DFT results

- CdZnO₂ in Pmn2₁, No. 31, neutral point defect Oᵢ, 32-atom cell: DFT (PBEsol) displacement d_max of the most displaced host atom 0.770 angstrom
- zinc-blende titanium carbide in F-43m, No. 216, (110) slab, 6.7 Å film: DFT-LDA conduction band minimum below the vacuum level 3.74 eV
- Ge5STe4 in Cm, (010) surface, 4.1 Å film: r2SCAN meta-GGA (remark: doubtful: it includes the strain energy of another functional's geometry) surface energy 0.17 J m⁻²
- Pt5Rh3 in I4/mmm: DFT (PBE) electronic density of states near the Fermi level (within about 0.4 eV) 1.552 states/eV per atom
- ScVAl2 in Pmmm, (110) surface, 9.1 Å film: DFT (PBE) workfunction 4.00 eV
- Hf3Zr3N8 in R-3m: DFT-LDA (remark: doubtful: it includes the strain energy of another functional's geometry) ΔE_f -1.93 eV/atom
- Ge₂SSe in P2₁/m, No. 11: DFT-LDA harmonic average of the effective mass of holes over crystal directions 0.469 m_e
- GaAlPSb in R3m, No. 160, (11-20) slab, 4.2 Å film: DFT (PBE) average distance from each atom to its closest neighbor 2.403 angstrom, distance between the top and bottom atomic planes of the slab 3.017 angstrom, shortest nearest-neighbor distance 2.316 angstrom